compound & symmetry & theory & E above hull [meV atom⁻¹] & cohesive energy (E$_{coh}$) [eV per atom] & mass per unit volume [g cm⁻³] & heat of formation with spin-orbit effects included [eV per atom] \\
\hline
BiAuS$_{2}$ & P1 & r²SCAN+rVV10 & 83 & 3.35 & 7.88 & -0.150 \\